r²SCAN run on a-InGaZnO4 cooled at a rate of 3 × 10¹² K/s, Zn atom (bonded to 4 O; 3.60 Å from the defect) at interstitial H (charge -1; as a hydroxyl; nearest metals Ga at 2.4 Å, Zn at 2.5 Å, Ga at 2.5 Å, Zn at 2.7 Å and Zn at 2.8 Å) (remark: such values missed their lab check; a learned potential made the glass; it may ionize in a larger cell; metals trap two of the electrons, and in HSE06 such forms are almost never as stable as charge +1; includes a lasting rearrangement of the glass) finished: ⁶⁷Zn quadrupolar coupling constant C_Q = 12.1 MHz, asymmetry parameter of the nuclear quadrupole interaction = 0.48
transition-state theory on HSE06-D3(BJ)//r²SCAN+rVV10 run on amorphous SiO2 with 4.1 OH/nm², reaction OH* + AcOH → OAc* + H2O (AcOH = acetic acid), surface cell area 1.45 nm², p = 10 Pa (remark: not checked against measurements; one patch of a glass that a learned potential made; the slab has a lower form) finished: Arrhenius activation energy for desorption of the gaseous product at 250 °C = 0.45 eV, log10 k in s⁻¹ for the product desorption step at 250 °C = 11.2